Calculated properties

When YAu3 (space group Pmmn) is calculated with r²SCAN, the DOS(EF) (with SOC) is 0.32 per eV per atom.
We ran r²SCAN on Sr2Ir3AgGa4 (space group P-4m2) and found that its DOS(EF) (with SOC) is 0.45 per eV per atom.
We ran r²SCAN on Sc4CBi2N (space group P-3m1) and found that its DOS(EF) (with SOC) is 0.47 per eV per atom.
We ran r²SCAN on La4PtN2 (space group Cmcm) and found that its DOS(EF) (with SOC) is 0.68 per eV per atom and its binding energy per atom relative to free atoms (SOC included) is 5.49 eV/atom.
We ran r²SCAN on TaW7 (space group R-3m) and found that its DOS(EF) (with SOC) is 0.34 per eV per atom and its binding energy per atom relative to free atoms (SOC included) is 7.65 eV/atom.
We ran r²SCAN on Ca5Pd2Bi (space group I4/mcm) and found that its DOS(EF) (with SOC) is 0.53 per eV per atom.
When AcNi2Ir3 (space group P6/mmm) is calculated with r²SCAN, the DOS(EF) (with SOC) is 0.82 per eV per atom.
We ran r²SCAN on SrAu5Ga2 (space group Immm) and found that its DOS(EF) (with SOC) is 0.38 per eV per atom.
When Hf3Ni7P4 (space group C2/m) is calculated with r²SCAN, the DOS(EF) (with SOC) is 0.40 per eV per atom and the binding energy per atom relative to free atoms (SOC included) is 5.47 eV/atom.
We ran r²SCAN on FeNi4Pt3 (space group C2/m) and found that its DOS(EF) (with SOC) is 0.73 per eV per atom and its binding energy per atom relative to free atoms (SOC included) is 4.90 eV/atom.
We ran r2SCAN+rVV10 on InSnSb2 (space group R-3m) and found that its DOS(EF) (with SOC) is 0.56 per eV per atom.
We ran r2SCAN+rVV10 on TlAmTe2 (space group R-3m) and found that its DOS(EF) (with SOC) is 0.73 per eV per atom.